First-principles data

Crystal & Case & Theory & Share of the named motion in the band [%] \\
\hline
α-cristobalite SiO2(101) with 4.9 single silanols per nm² & band of the skeletal bend at CH bonded to two C and Hf (mixed with the bend of CH bonded to two C and Hf; skeletal bend at Hf bonded to 10 C, Cl and O; the higher in wavenumber of 2 such; 4 modes per cell) at the reacting site before the step O-Hf(C5H5)2Cl* + H2O → O-Hf(C5H5)2(OH)* + HCl (earlier: HfCp2Cl2 binds at O-H and loses Cl as HCl), 1.6 nm² cell & r2SCAN+rVV10 & 50 \\